Simulation summary

## Ba2IrAgN in P4/mmm
r2SCAN+rVV10 results
states at the Fermi level: 0.37 per eV per atom

## monoclinic Mg-Ni-Ag compound Mg8NiAg2 in C2/m
r2SCAN results
interband ε2 (0.5 eV): 118
interband ε2 (0.75 eV): 45
interband ε2 (1 eV): 24
interband ε2 (1.25 eV): 20
interband ε2 (1.5 eV): 24
interband ε2 (2 eV): 21

## tetragonal lanthanum platinum phosphide La2Pt4P3 in I-4m2
r2SCAN results
shear modulus: 52.8 GPa
Young's modulus: 142 GPa
Poisson ratio: 0.34
density: 11.2 g/cm³
hydrostatic bulk modulus: 150 GPa
universal anisotropy index: 0.41

## BaV4F12 in I4/mmm
r2SCAN+U results
net magnetic moment: 0.00 μB/atom